r2SCAN ΔSCF on r2SCAN+rVV10 geometries gives a Cl atom (bonded to Hf; accepting an H bond from O) of intact adsorbed HfCp2Cl2 on OH-terminated amorphous Al$_{2}$O$_{3}$ (7.2 OH nm⁻²) (adsorbate coverage of 0.90 per nm²) (remark: its lab check passed, but had no case like this; one small patch, and a learned potential made the glass; the surface is metastable, as it has a lower form) an E$_{B}$(Cl 2p3/2) (adsorbate-free surface E$_{vac}$ = 0, calibrated to one experimental line) of 203.06 eV.